crystal & symmetry & method & result \\
\hline
Ca1 Cd1 K2 P2 & P$\bar{4}$m2 & DFT (PBEsol) & shear modulus (Hill average) 17.87 GPa; Young's modulus (Hill average) 44.94 GPa; elastic constant C11 65.10 GPa; elastic constant C12 14.41 GPa; elastic constant C13 18.01 GPa \\
ordered ScIn$_{0.5}$Al$_{1.5}$Sb$_{3}$ & Pm & PET-OMat-S (machine-learned potential) & shear modulus (Hill average) 18.96 GPa; Young's modulus (Hill average) 50.20 GPa; Poisson's ratio (Hill average) 0.323; longitudinal speed of sound in a polycrystal 3.660 km/s; transverse speed of sound in a polycrystal 1.870 km/s; elastic Debye temperature 210.7 K \\